DFT (PBEsol) gives C4 Ge3 Si1 (space group P-43m) (+2% [001] uniaxial strain, lateral dimensions fixed) a low-frequency dielectric constant of 11.1.

DFT (PBEsol) gives Ge3 O8 Ti1 (space group P2/m) a low-frequency dielectric constant of 37.7.

DFT (PBEsol) gives Hf1 O4 Si1 (space group Cmmm) a low-frequency dielectric constant of 21.8. When Hf1 O4 Si1 (amorphous) is measured, the static permittivity is 11.

DFT (PBEsol) gives O2 Ti1 (space group P3221) ((11-20) biaxial strain, ε = -1.2%) a low-frequency dielectric constant of 8.1. Experimentally, unstrained O2 Ti1 (rutile, P42/mnm) has a static permittivity of 173 (single crystal, along the principal crystal axis).

DFT (PBE) gives Zn3Ga2O6 (space group R3m) (remark: doubtful) a low-frequency dielectric constant of 13.3.

DFT (PBEsol) predicts that MgS2 (space group R-3m) (remark: doubtful) has a low-frequency dielectric constant of 9.1.

DFT (PBEsol) gives Al1 N1 ((0001) biaxial strain, ε = +1.2%) a low-frequency dielectric constant of 9.0. Experimentally, unstrained Al1 N1 (wurtzite, P63mc) has a static permittivity of 8.5 (300 K).

DFT (PBEsol) predicts that vacancy-ordered double perovskite Rb2TiCl6 (space group Fm-3m) (on the lattice of K2TiCl6) has a low-frequency dielectric constant of 7.5.